| Formula | Case | Functional | Remark | QCC C_Q for In-115 [MHz] |
|---|---|---|---|---|
| low-density amorphous structure of InGaZnO$_{4}$ at 4.75 grams per cubic centimetre | In atom (bonded to 5 O; 3.94 Å from the defect) at interstitial H (charge -1; as H on metal; nearest metals Ga at 1.6 Å, Zn at 2.1 Å, Ga at 3.2 Å, Zn at 3.4 Å and In at 3.7 Å) | HSE06 on r²SCAN geometries | such values missed their lab check, which had only other elements; a learned potential made the glass; usually not the lowest form at this charge | 195 |